{"compound": "hexagonal Mg₅Ni₉P₇", "space_group": "P6̄", "method": "DFT (r2SCAN)", "G [GPa]": 63, "Young's modulus [GPa]": 164}
{"compound": "cubic Ti₃Si", "space_group": "Pm3̄m", "method": "DFT (r2SCAN)", "G [GPa]": 61, "Young's modulus [GPa]": 159}
{"compound": "rhombohedral barium orthovanadate", "space_group": "R3̄m", "method": "DFT (r2SCAN)", "G [GPa]": 35, "Young's modulus [GPa]": 92}
{"compound": "cubic MnNi₇", "space_group": "Fm3̄m", "method": "DFT (r2SCAN)", "G [GPa]": 104, "Young's modulus [GPa]": 266}
{"compound": "tetragonal CaLa₅Te₈", "space_group": "I4̄", "method": "DFT (r2SCAN)", "G [GPa]": 24, "Young's modulus [GPa]": 61}
{"compound": "orthorhombic HfZn₅", "space_group": "Cmmm", "method": "DFT (r2SCAN)", "G [GPa]": 55, "Young's modulus [GPa]": 141}
{"compound": "Hf2NiGa3", "space_group": "R-3m", "method": "DFT (r2SCAN)", "G [GPa]": 92, "Young's modulus [GPa]": 227}
{"compound": "tetragonal TaRu", "space_group": "P4/mmm", "method": "DFT (r2SCAN)", "G [GPa]": 80, "Young's modulus [GPa]": 218, "experiment": "Young's modulus = 250 GPa (L1_0)"}
{"compound": "rhombohedral ordered Hf₀.₅Ti₀.₅N", "space_group": "R3̄m", "method": "DFT (r2SCAN)", "G [GPa]": 178, "Young's modulus [GPa]": 439}
{"compound": "InAl2N3", "space_group": "Cmc21", "method": "r2SCAN+rVV10", "G [GPa]": 103, "Young's modulus [GPa]": 261}
{"compound": "GaGeO3", "space_group": "P21/c", "method": "DFT (r2SCAN)", "G [GPa]": 48, "Young's modulus [GPa]": 126}
{"compound": "cubic TiV₃C₄", "space_group": "Pm3̄m", "method": "DFT (r2SCAN)", "G [GPa]": 221, "Young's modulus [GPa]": 535}